DFT results

Q: What does r2SCAN+rVV10 give for the reaction O-H* + Mo(NMe2)4 → O-Mo(NMe2)3* + HNMe2 (Mo(NMe2)4 = tetrakis(dimethylamido)molybdenum) on methylated amorphous SiO2 (a model of SiOCH), with 2.8 Si-CH3 and 1.4 OH per nm² (1.45 nm² cell) (remark: not checked against measurements; one patch of a glass that a learned potential made; the slab may have a lower form)?
A: The net reaction energy with reactants and products at infinite separation is -0.72 eV and the annealed-surface reaction energy, separated reactants to separated products is -0.83 eV.

Task: estimate the r2SCAN-D4/SMD//B3LYP-D4 result for the aqueous cleavage of the Si-N bond of Si(NHSiH3)(OH)2-NHSiH3 (a cluster model of silicon nitride) by HF with H3O⁺ (3 further explicit waters, etchant at 1 mol/L, its parts already together, associative path) (remark: this method missed its lab check; rough, as its top isn't a saddle; ωB97M-V's Si-N barriers are far below those from measured etch rates).
Answer: largest free energy barrier at 25 °C measured from the reactants or any preceding minimum 32.5 kJ/mol and log10 of the Eyring rate constant per bond (s⁻¹) at 25 °C and 1 M preassociated etchant 7.1

Q: What does r2SCAN + SOC give for YNiSi (Pnma, orthorhombic) (structure optimized with r2SCAN, axes chosen so that c > a > b)?
A: The Sharvin conductance per unit area through the (111) plane is 0.544 ×10¹⁵ S/m².

Q: What does HSE06-D3(BJ)//r2SCAN+rVV10 with a ωB97M-V cluster correction give for the etch step (*Si)2SiF2 + H(g) → (*Si)SiHF2 + *Si• (H• breaking the Si-Si back bond; once the site has reacted with 1 F2) on mono-F-terminated Si(100)-(2×1) (one F bonded to each dimer atom) (A = 1.18 nm² per surface cell) (remark: not checked against measurements)?
A: The energy change from the separated reactants to the product is -1.25 eV.

Task: estimate the RPBE ΔSCF on r2SCAN+rVV10 geometries result for a surface Ru atom (bonded to H, 6 Al and 4 Ru; 0.1 Å above the adsorbate-free surface's top heavy atom) beside reacted EtSH (split into C2H5S (on Ru) and H (on Ru)) on bare, unpassivated (110) RuAl (surface coverage 1.00 nm⁻²) (remark: its lab check passed, but had no case like this; other products may be lower).
Answer: Ru 3d5/2 binding energy shift relative to the substrate peak -0.06 eV

Q: What does PBEsol give for HfO$_{2}$:Ce (12.5 cat%) in the monoclinic P21/c phase (on a (111) polar-phase template at +2% epitaxial strain, in its own energetically favored orientation, one Hf$_{28}$Ce$_{4}$O$_{64}$ quasirandom configuration) (remark: not checked against measurements)?
A: The minimum pseudocubic lattice parameter is 4.996 Å, the intermediate pseudocubic lattice parameter is 5.137 Å and the largest of the three pseudocubic cell lengths is 5.344 Å.

Task: estimate the LC-ωPBE-D3(BJ)/SMD//B3LYP-D4 result for Ge-Ge scission by OH⁻(aq) (Ge model cluster: GeH$_{2}$(GeH$_{3}$)-GeH$_{3}$) (microsolvated by 3 additional H2O, c(etchant) = 1 mol/L, direct path without an adduct) (remark: this method missed its lab check; the change with temperature is unreliable; ωB97M-V's barriers for Ge and SiGe are far above those from measured etch rates).
Answer: log10 of the per-bond transition state theory rate in s⁻¹ at 80 °C in 1 M etchant -6.3

Task: estimate the LAK result for C substituting for O in a stack of amorphous SiO$_{2}$ sandwiched between TaN(001) electrodes, with 4.0 nm⁻² of excess O (2.3 Å from the outermost electrode layer at interface 1, site with 1 Si + 1 Ta nearest neighbours, areal density 8.0×10¹³ cm⁻²) (remark: one site in one model; only its sign was checked against measurements).
Answer: change in the barrier to electrons at the gate electrode (positive when the effective work function goes up) 0.21 eV

Q: What does PBE0-D3(BJ) give for the gas-phase reaction TaF4(NiPr2) → TaHF4 + iPrN=CMe2?
A: The imaginary frequency of the transition state (absolute value) is 221 cm-1, the internuclear distance of the partially broken C-H bond in the activated complex is 1.913 Å, the internuclear distance of the partially broken Ta-N bond in the activated complex is 2.248 Å and the transition-state Ta-H bond length (bond being formed) is 1.834 Å.

Q: What does vdW-DF2 give for BuOH adsorbed on bare Co(0001) (adsorbed as the whole molecule, 1.19 per square nanometre) (remark: the same calculation in r2SCAN+rVV10 missed its lab check)?
A: The E$_{slab}$+ads − E$_{slab}$ − E$_{ads}$,free is -0.61 eV.

Q: What does r2SCAN+rVV10//rev-vdW-DF2 give for cyclo[CCH(O)CH$_{2}$CH$_{2}$CCHCH$_{2}$CH$_{2}$]_ad + O_ad → cyclo[CCH(O)CH$_{2}$CH$_{2}$CCHCH$_{2}$CH]_ad + OH_ad on the (211) surface of Rh (remark: not checked against measurements; the slab's lower magnetic state isn't used)?
A: The ΔE$_{r}$ (each adsorbed species calculated separately) is -0.69 eV.

Task: estimate the PBE0-D3(BJ)//ωB97X-D3(BJ) result for the fragmentation of gaseous Hf(NH$_{2}$)$_{3}$ into Hf(NH$_{2}$)$_{2}$ and NH$_{2}$⁻ upon electron capture (remark: not checked against measurements; the spin-orbit correction may lower a closed shell slightly too much).
Answer: thermodynamic threshold energy at 0 K 3.85 eV

Q: What does DLPNO-CCSD(T)/CBS//B3LYP-D4 plus ωB97M-V/SMD solvation give for the aqueous-phase attack of the NH$_{2}$O⁻ ion that cleaves the Si–N bond of SiF$_{3}$-NHSiH$_{3}$ (a cluster representing silicon nitride) (associative pathway, 3 additional explicit waters, etchant concentration 1 mol/L) (remark: this method missed its lab check; no saddle was found, so a constrained structure stands in for it)?
A: The Gibbs free energy of TS6 (Si-N bond cleavage) relative to the separated reactants at 25 °C is -66.1 kJ/mol.

Task: estimate the ωB97M-V//ωB97X-D3(BJ) result for the gas-phase dissociative ionization e⁻ + Rh(hfac)(C2H4)2 → Rh(hfac)(C2H4) + C2H4⁺ + 2 e⁻ (hfac: hexafluoroacetylacetonato) (remark: not checked against measurements).
Answer: thermodynamic threshold energy at 0 K 11.91 eV

Task: estimate the r2SCAN+rVV10 result for MoOCl$_{4}$(ads) on bare cubic-phase TaN(100), distorted (adsorbed as the whole molecule, 0.65 per square nanometre) (remark: partly dissociated, with a bond stretched by over 18%; the thin slab distorts; the surface is metastable, as it has a lower form; at best metastable, as a reacted form is lower in r2SCAN+rVV10).
Answer: deformation energy of the surface 2.50 eV, molecular deformation energy on adsorption 4.91 eV, interaction energy of adsorbate and substrate frozen in their adsorbed geometries -14.96 eV, nonlocal correlation contribution to the adsorption energy (dispersion) -0.75 eV, adsorption ΔZPE 0.04 eV and highest adsorbate harmonic frequency 748 cm-1

Task: estimate the r2SCAN result for the polar Pca2₁ phase of Hf$_{0.5}$Zr$_{0.5}$O$_{2}$ with 6.25 cat.% Ti (fully relaxed, single Hf$_{15}$Zr$_{15}$Ti$_{2}$O$_{64}$ SQS) (remark: not checked against measurements).
Answer: VRH bulk modulus 178 GPa and Hill-averaged shear modulus 104 GPa

Task: estimate the transition-state theory on r2SCAN+rVV10 result for tricarbonyl(trimethylenemethane)ruthenium adsorbed on a full inhibitor layer of bis(dimethylamino)dimethylsilane (bound by SiMe2(NMe2)2 + H* → SiC4H12N* + C2H7N; 3.1 per nm²), less one molecule per cell, on amorphous Ta2O5 with 4.7 OH per nm² (1.27 nm² cell, gas at 10 Pa) (remark: not checked against measurements; one patch of a glass that a learned potential made; the slab has a lower form; with estimated vibrations).
Answer: log10 of the equilibrium fractional coverage by the intact molecule at 250 °C, ignoring reactions -9.4

Q: What does HSE06 give for P on O's site in bixbyite In2O3 (Ia-3) (net spin 1 μB at charge +4 and 0 μB at charge +3) (remark: it has rearranged away from the named sites; one charge is never the lowest (negative U); one vibration describes it poorly; such barriers missed their lab check, and real ones can be far lower)?
A: The Marcus barrier for electron capture in charge state +4 is 0.02 eV.

Q: What does r2SCAN give for the Al_Cu + C_i defect complex in copper (Cu) (Fm-3m, cubic) (108-site supercell, pair separation 3.20 Å, 3 common host neighbors, C coordinated by 6 Cu)?
A: The excess relaxation volume of the pair over the two separated defects combined is 0.1 Å³, the largest displacement among the host lattice atoms is 0.14 Å, the net Bader charge of aluminum is 1.73 e, the shortest Al-Cu interatomic distance is 2.51 Å, the off-center displacement of Al is 0.07 Å and the net Bader charge of carbon is -0.94 e.

Task: estimate the r2SCAN result for the $\mathrm{Mo_{i}}$ defect in monoclinic hafnia (total magnetic moment 1 μB for q = +3 and 2 μB for q = +2, metastable configuration at q = +2) (remark: a lower electronic state was found; such values missed their lab check).
Answer: reorganisation energy λ for q = +3, starting at the q = +2 equilibrium geometry 1.40 eV, dimensionless Huang–Rhys coupling constant S for the defect relaxing in charge state +3 from its charge +2 geometry 43, effective phonon energy at charge +3, +3/+2 configuration coordinate 28 meV, reorganisation energy λ for q = +2, starting at the q = +3 equilibrium geometry 1.23 eV, dimensionless Huang–Rhys coupling constant S for the defect relaxing in charge state +2 from its charge +3 geometry 52 and effective phonon energy at charge +2, +3/+2 configuration coordinate 20 meV

Task: estimate the PBE0-D3(BJ)//ωB97X-D3(BJ) result for the appearance of N⁺ from gas-phase NI under electron impact (co-products: I + 2 e⁻) (remark: not checked against measurements).
Answer: thermodynamic threshold energy at 0 K 16.53 eV

Task: estimate the r2SCAN result for wurtzite AlN with Ca on 16.7% of the cation sites and Ta on 8.33% of the cation sites (stress-free, one quasi-random Al36Ca8Ta4N48 cell, uniform polarization reversal through the layered hexagonal structure) (remark: the same calculation in r2SCAN+rVV10 missed its lab check; real films switch at far lower fields).
Answer: forward-switching intrinsic E$_{c}$, from the steepest gradient of the energy–polarization path 27.0 MV/cm and homogeneous-switching coercive field from the path's steepest slope, backward 24.7 MV/cm

Task: estimate the DD-r2SCAN result for the $\mathrm{Fe_{In}}$ defect in zinc-blende indium phosphide (F-43m, cubic) (total magnetization (μB): 5 for q = 0, 4 for q = -1) (remark: this level is far from its measurements; such values missed their lab check).
Answer: emission FWHM at 0 K for electron capture in charge state 0 0.12 eV and free-to-bound emission linewidth at 0 K (hole capture in charge state -1) 0.12 eV

Task: estimate the r2SCAN+rVV10 result for one triplet O2 molecule in fluorinated silica glass (SiOF) at 7 at.% F (simulated as Si$_{36}$F$_{8}$O$_{68}$) (lowest-energy interstitial site of one cell, centre 3.2 Å from the nearest pristine host atom, shortest contact with the host O···F 3.14 Å, static configuration) (remark: the glass is a bond-switching model; the search can miss sites where the gas takes an electron or reacts).
Answer: net charge of the molecule from Bader analysis -0.01 e, fraction of the free-molecule spin retained on the molecule 1, molecular bond length 1.225 Å, maximum displacement d$_{max}$ of any glass atom 0.02 Å and strain energy E$_{strain}$ of the host glass 0.00 eV